{"formula": "cubic BeZn₃Te₄", "sg": "P-43m", "xc": "DFT (PBEsol)", "enthalpy of formation [eV/atom]": -0.38}
{"formula": "tetragonal Pd₅SnP", "sg": "P4/mmm", "xc": "hybrid DFT (HSE06)", "enthalpy of formation [eV/atom]": -0.72}